DFT results

[r2SCAN + Kubo-Greenwood on PBEsol geometries] trinickel aluminide (space group Pm-3m, No. 221), random substitution of aluminum by nickel, 12% of Al sites or 2.9 defects per 100 total sites, initial magnetic moments parallel, no phonons, isotropic average (remark: the extrapolation to zero broadening is over 20% unsure; may be somewhat high, as the method gives the perfect crystal a resistivity too; spin-orbit coupling, which is left out, would probably raise it; functionals differ widely on it; any ferromagnetism of this host is weak, and may not be real; this functional tends to overestimate metals' moments): spin-up residual resistivity (spin parallel to the initial moments) = 22 μΩ cm, residual resistivity ρ_↓ of the spin channel antiparallel to the initial magnetic moments = 94 μΩ cm